Computed values

AgZn2AlS4 (space group I-42m); derived from G₀W₀@HSE06; ΔEg (G₀W₀ − HSE06): 0.56 eV
calcium scandium tantalum oxide Ca2ScTaO6 (space group P2_1/c, no. 14); DFT (r2SCAN); modulus of elasticity in shear: 98 GPa; modulus of elasticity in tension: 247 GPa
calcium manganese nitride Ca6MnN5 (space group P6_3/mcm, no. 193); DFT (r2SCAN); heat of formation: -1.02 eV/atom
Pd7Ga (space group Fm-3m); DFT (r2SCAN); bulk elastic modulus: 183 GPa
SrSbF5 (space group Pbcm); derived from r2SCAN and from the RPA on the volume (on r2SCAN's orbitals); decrease in size with the random phase approximation: 1.1 %
cesium cerium manganese oxide CsCeMnO3 (space group Cmcm, no. 63); a test of r2SCAN+U's magnetic order (no splitting calculated) (remark: not an altermagnet); average altermagnetic spin splitting (HSE06): 0.000 eV
silver magnesium gallium telluride AgMg2GaTe4 (space group I-42m, no. 121); GW (G₀W₀@r2SCAN); calculated E_gap: 2.57 eV
ordered In0.2Al0.8Sb (space group I-4, no. 82); r2SCAN+rVV10; heat of formation: -0.23 eV/atom